Calculated properties

Pt(100) [Fm-3m] on an InN(10-10) [P63mc] substrate, coincidence cell 3 | r2SCAN+rVV10 | shortest interatomic distance across the interface 2.06 Å | interface dipole barrier 1.08 eV
WB2(0001) [P63/mmc] on an YSF(0001) [P63/mmc] substrate | r2SCAN+rVV10 | shortest interatomic distance across the interface 2.04 Å | interface dipole barrier 0.230 eV
HfSi(110) [Pnma] on a PdS(101) [P42/m] substrate | r2SCAN+rVV10 | shortest interatomic distance across the interface 2.21 Å | interface dipole barrier -1.46 eV
LuPd(110) [Pm-3m] on a Bi2MgO6(110) [P42/mnm] substrate | r2SCAN+rVV10 | shortest interatomic distance across the interface 2.04 Å | interface dipole barrier -3.20 eV
Zr(10-11) [P63/mmc] on an YInO3(10-10) [P63cm] substrate | r2SCAN+rVV10 | shortest interatomic distance across the interface 2.02 Å | interface dipole barrier 0.808 eV
P63/mmc Hf(0001) on I-42m Cu2ZnSiTe4(103), fit 3 | r2SCAN+rVV10 | shortest interatomic distance across the interface 2.54 Å | interface dipole barrier -0.314 eV
Ti5Si3(10-10) [P63/mcm] on a BaZrO3(110) [Pm-3m] substrate | r2SCAN+rVV10 | shortest interatomic distance across the interface 1.97 Å | interface dipole barrier 1.26 eV
BaZrO3(110) [Pm-3m] on a SiO2(100) [I-42d] substrate | r2SCAN+rVV10 | shortest interatomic distance across the interface 1.61 Å
SrAg5(10-10) [P6/mmm] on a BaMoO4(101) [I41/a] substrate | r2SCAN+rVV10 | shortest interatomic distance across the interface 2.50 Å | interface dipole barrier 1.67 eV
P63/mmc Mg(0001) on P-6m2 GaSe(0001) | r2SCAN+rVV10 | shortest interatomic distance across the interface 3.13 Å | interface dipole barrier -0.0886 eV
Au(100) [Fm-3m] on a BaSnO3(100) [Pm-3m] substrate | r2SCAN+rVV10 | shortest interatomic distance across the interface 2.60 Å | interface dipole barrier 0.261 eV
MoSi2(101) [I4/mmm] on a V2O5(001) [P21/m] substrate | r2SCAN+rVV10 | shortest interatomic distance across the interface 1.64 Å | interface dipole barrier -2.08 eV
PaN(111) [Fm-3m] on a Cu2O(111) [Pn-3m] substrate | r2SCAN+rVV10 | shortest interatomic distance across the interface 2.19 Å | interface dipole barrier -1.08 eV
Mg(0001) [P63/mmc] on an AlGa3N4(010) [Cm] [wurtzite (11-20)] substrate | r2SCAN+rVV10 | shortest interatomic distance across the interface 2.02 Å | interface dipole barrier -0.656 eV
TiN(100) [Fm-3m] on a Sr3Ti2O7(001) [I4/mmm] substrate, coincidence cell 2 | r2SCAN+rVV10 | shortest interatomic distance across the interface 1.82 Å | interface dipole barrier 1.43 eV
TbHg(100) [Pm-3m] on a Ba2ZrS4(001) [I4/mmm] substrate | r2SCAN+rVV10 | shortest interatomic distance across the interface 2.62 Å | interface dipole barrier 0.969 eV